Relaxed structures from a DFT study of the reaction HCOOH* → HCO* + OH* on Ru(10-15) precovered with 5.9 C2H5 per nm²

They can include metastable forms and reference structures, such as a clean host or a free molecule. Learned potentials proposed many of the starting structures, and made any amorphous part.

A slab (C16H40Ru80), relaxed in rev-vdW-DF2 with the first 40 atoms held:
136
Lattice="12.5651 0 0 -1.1695 10.7792 0 0 0 25" pbc="T T F"
Ru 6.883 0.747 6
Ru 6.591 3.442 6
Ru 6.299 6.136 6
Ru 6.006 8.831 6
Ru 0.308 0.034 6.134
Ru 0.016 2.728 6.134
Ru -0.276 5.423 6.134
Ru -0.569 8.118 6.134
Ru 4.544 1.856 6.803
Ru 4.252 4.551 6.803
Ru 3.96 7.246 6.803
Ru 3.667 9.941 6.803
Ru 10.535 1.143 6.937
Ru 10.242 3.838 6.937
Ru 9.95 6.533 6.937
Ru 9.657 9.227 6.937
Ru 2.498 0.271 7.607
Ru 2.205 2.966 7.607
Ru 1.913 5.661 7.607
Ru 1.621 8.355 7.607
Ru 8.196 2.252 7.741
Ru 7.903 4.947 7.741
Ru 7.611 7.642 7.741
Ru 7.318 10.337 7.741
Ru 0.159 1.381 8.411
Ru -0.134 4.075 8.411
Ru -0.426 6.77 8.411
Ru -0.718 9.465 8.411
Ru 6.149 0.667 8.544
Ru 5.857 3.362 8.544
Ru 5.564 6.057 8.544
Ru 5.272 8.752 8.544
Ru 10.385 2.49 9.214
Ru 10.092 5.185 9.214
Ru 9.8 7.88 9.214
Ru 9.508 10.574 9.214
Ru 3.81 1.777 9.348
Ru 3.518 4.471 9.348
Ru 3.225 7.166 9.348
Ru 2.933 9.861 9.348
Ru 8.351 0.908 10.007
Ru 8.042 3.596 10.02
Ru 7.765 6.296 10.012
Ru 7.464 8.992 9.999
Ru 1.765 0.18 10.12
Ru 1.477 2.875 10.117
Ru 1.187 5.586 10.113
Ru 0.872 8.281 10.111
Ru 5.986 2.018 10.775
Ru 5.696 4.704 10.809
Ru 5.42 7.419 10.762
Ru 5.126 10.085 10.773
Ru 11.986 1.282 10.942
Ru 11.69 4.011 10.949
Ru 11.379 6.707 10.936
Ru 11.094 9.384 10.95
Ru 3.927 0.432 11.633
Ru 3.646 3.129 11.609
Ru 3.365 5.823 11.635
Ru 3.033 8.503 11.603
Ru 9.648 2.404 11.681
Ru 9.327 5.083 11.744
Ru 9.06 7.811 11.72
Ru 8.772 10.489 11.692
Ru 1.563 1.531 12.328
Ru 1.329 4.234 12.306
Ru 0.991 6.898 12.327
Ru 0.712 9.617 12.425
Ru 7.563 0.813 12.455
Ru 7.296 3.578 12.494
Ru 6.946 6.247 12.454
Ru 6.676 8.872 12.46
Ru 11.898 2.677 13.096
Ru 12.139 0.021 13.158
Ru 11.725 5.275 13.177
Ru 4.703 7.39 13.248
Ru 11.362 7.984 13.155
Ru 4.474 10.076 13.231
Ru 5.287 1.947 13.28
Ru 4.919 4.69 13.359
H 9.456 4.809 13.782
C 8.524 4.226 14.124
H 2.629 9.707 14.33
H 7.841 0.776 14.394
C 1.506 9.635 14.428
H 3.819 2.142 14.498
H 8.977 3.276 14.468
C 6.73 0.537 14.63
H 10.153 1.204 14.586
H 8.912 10.23 14.643
H 3.188 3.704 14.701
C 10.768 0.308 14.786
C 4.175 3.204 14.8
H 6.344 1.598 14.873
H 1.342 8.629 14.853
H 2.342 0.947 14.97
H 11.522 2.997 15.027
C 11.859 4.091 15.01
H 7.612 6.024 14.988
H 9.944 6.653 14.992
C 10.477 7.613 15.021
C 4.834 6.506 15.14
H 9.708 8.396 15.127
H 5.173 5.424 15.226
C 7.944 5.013 15.292
H 2.667 6.29 15.332
C 1.02 10.712 15.38
H 1.329 3.516 15.509
H 10.988 4.575 15.494
H 5.68 7.032 15.617
H -0.059 10.621 15.568
H 7.078 4.495 15.729
C 0.533 4.166 15.899
C 3.519 6.705 15.89
H 6.173 9.648 15.89
H 0.936 5.186 15.955
H 3.317 7.777 16.04
C 5.611 10.588 15.985
H 8.69 5.15 16.099
H -0.362 6.812 16.098
C 11.296 0.354 16.218
C 11.484 7.64 16.168
H -0.5 8.572 16.203
C 4.621 3.165 16.264
H 4.596 10.342 16.333
H 12.003 1.183 16.382
H 5.685 2.913 16.388
H 1.534 10.662 16.362
H 10.629 10.203 16.515
H 7.267 0.428 16.761
H 4.04 2.411 16.824
H 4.454 4.133 16.758
H 10.456 0.501 16.924
H 0.31 3.839 16.932
H 3.535 6.231 16.89
H 10.966 7.547 17.142
